Computed values

Compound; Case; Theory; Remark; Arrhenius activation energy of the reaction from the adsorbed state (250 °C) [eV]; Log10 of the prefactor of the reaction from the adsorbed state in s⁻¹ (250 °C); Log10 of the rate constant of the reaction from the adsorbed state in s⁻¹ (250 °C); Log10 of the reverse rate constant in s⁻¹ (250 °C); Log10 of the reaction probability per collision (250 °C)
methylated amorphous SiO2 (a model of SiOCH), with 2.8 Si-CH3 and 1.4 OH per nm²; reaction OH* + toluidine → C7H8N* + H2O (toluidine = p-toluidine), 1.45 nm² cell, gas at 10 Pa; transition-state theory on r²SCAN+rVV10; "this method missed its lab check on sticking probabilities; one patch of a glass that a learned potential made; the slab may have a lower form"; 1.83; 12.0; -5.6; 0.9; -15.1